Simulation summary

harmonic transition-state theory on optB88-vdW//rev-vdW-DF2 run on reaction MoCp2* → Mo(cyclo[CCHCHCHCH])(Cp)* + H* on Mo(321) (remark: the same calculation in rev-vdW-DF2 missed its lab check on barriers) finished: log10 of the forward rate constant in s⁻¹ (200 °C) = 9.3, log10 of the forward rate constant in s⁻¹ (300 °C) = 10.1, log10 of the forward rate constant in s⁻¹ (400 °C) = 10.6, log10 of the backward rate constant in s⁻¹ (300 °C, per site at unit coverages) = 2.8
harmonic transition-state theory on rev-vdW-DF2 run on reaction of Ru(acac)3* with O* on Ru(0001) to give Ru(CH3C(O)CHC(CH2)O)(acac)2* and OH*, acac: acetylacetonate (remark: this method missed its lab check on barriers; an adsorbed state has a lower form, perhaps behind a barrier; the barrier may be too low, as DFT didn't follow the whole path) finished: log10 of the forward rate constant in s⁻¹ (200 °C, per site at unit coverages) = 1.8, log10 of the forward rate constant in s⁻¹ (300 °C, per site at unit coverages) = 3.7, log10 of the forward rate constant in s⁻¹ (400 °C, per site at unit coverages) = 5.0